Calculated properties

yttrium aluminum hydride (YAlH₆) in R-3m was studied in r2SCAN, where its formation enthalpy equals -0.35 eV/atom.

Within r2SCAN+rVV10, VTiAt₆ in P-31m is found to have a formation enthalpy of -0.60 eV/atom.